Formula & System & Theory & Minimum adsorbate–surface N–Mo distance [angstrom] & d_N–H of the adsorbed species [angstrom] & N-N bond length of the adsorbed species [angstrom] \\
\hline
N$_{2}$H$_{4}$ on Br-precovered Mo(110) (6.2 Br/nm²) & periodic surface cell of 1.12 square nanometres & rev-vdW-DF2 & 2.27 & 1.03 & 1.47 \\